formula; space group; functional; result
CsSH; I4/m; r²SCAN+rVV10 shifted to the HSE06 gap; "ordinary index no at 589 nm (E ⊥ c) 1.90; RI at 589 nm (along c) 1.85"
C15H11NO2S; P-1; r²SCAN+rVV10 shifted to the HSE06 gap; "refractive index at 589 nm in a direction 16° from the a axis 1.74; refractive index at 39° from [001] at a wavelength of 589 nm 1.94; refractive index at 52° from [001] at a wavelength of 589 nm 1.99"
Sr2ZrVO6; P-1; r²SCAN+U shifted to the HSE06 gap; "n (λ = 589 nm, E at 25° to b) 2.16; refractive index at 589 nm in a direction 9° from the a axis 2.20; principal refractive index at 589 nm (axis nearly normal to the ab plane) 2.23"
CaAgZnF6 (calcium silver zinc fluoride); P42nm; r²SCAN shifted to the HSE06 gap; "ordinary index no at 589 nm (E ⊥ c) 1.77; RI at 589 nm (along c) 1.66"
La3AsO3; R-3; r²SCAN shifted to the HSE06 gap; "ordinary index no at 589 nm (E ⊥ c) 2.46; RI at 589 nm (along c) 2.72"
Ba4MgPu3O12 (barium magnesium plutonium oxide); C2/m; r²SCAN shifted to the HSE06 gap; "refractive index na at 589 nm 2.09; nb(589 nm) 2.39; refractive index along c* at a wavelength of 589 nm 2.41"
Li2AgNiF6; P1; r²SCAN+U shifted to the HSE06 gap; "n (λ = 589 nm, E at 52° to b) 1.57; refractive index at 589 nm in a direction 42° from the a axis 1.91; refractive index at 39° from [001] at a wavelength of 589 nm 1.92"
InNpO4(OH)2; P-1; r²SCAN shifted to the HSE06 gap; "refractive index at 56° from [001] at a wavelength of 589 nm 1.84; refractive index at 589 nm in a direction 21° from the a axis 2.17; refractive index at 589 nm for light polarized in a second direction, also 56° from c 2.20"
Zn2P2Se6; R-3; r²SCAN+rVV10 shifted to the HSE06 gap; "ordinary index no at 589 nm (E ⊥ c) 3.25; RI at 589 nm (along c) 2.62"
K2Ti2S5 (potassium titanium sulfide); C2/c; r²SCAN shifted to the HSE06 gap; "principal refractive index at 589 nm (axis nearly normal to the ab plane) 2.76; nb(589 nm) 2.79; refractive index at 589 nm in a direction 3° from the a axis 3.11"
CsN2H5S2O6; P212121; r²SCAN+rVV10 shifted to the HSE06 gap; "refractive index na at 589 nm 1.57; nb(589 nm) 1.60; RI at 589 nm (along c) 1.59"
C9H7Mo2N7O6; P-1; r²SCAN+rVV10 shifted to the HSE06 gap; "n (λ = 589 nm, E at 18° to b) 1.77; refractive index at 589 nm in a direction 34° from the a axis 2.02; refractive index at 23° from [001] at a wavelength of 589 nm 2.25"